Simulation summary

- P substituting for Sc at the Σ11 (113)[1-10] symmetric tilt grain boundary in L12 Al3Sc, 0.9 solutes per nm² of boundary: PBEsol (remark: not checked against measurements) segregation energy from the same sort of site in bulk Al3Sc (negative if bound) (most stable site) -1.35 eV